First-principles data

We ran DFT (PBEsol) on orthorhombic IrCuAl$_2$ [Cmme] and found that its calculated E$_g$ is 0.00 eV. Experimentally, MgF2 (P42/mnm) has a band gap of 12.0 eV. When orthorhombic MgF$_2$ [Imma] (started as C2/m) is calculated with DFT (PBE), the calculated E$_g$ is 6.40 eV. We ran AM05 on tetragonal Ge$_2$Si [I4/mmm] and found that its calculated E$_g$ is 0.00 eV. Experimentally, Si3N4 (amorphous) at ambient pressure has a band gap of 5.0 eV (298 K). We ran DFT (PBEsol) on willemite-II Si$_3$N$_4$ [I$\bar{4}$3d] (at 12 GPa) and found that its calculated E$_g$ is 4.00 eV.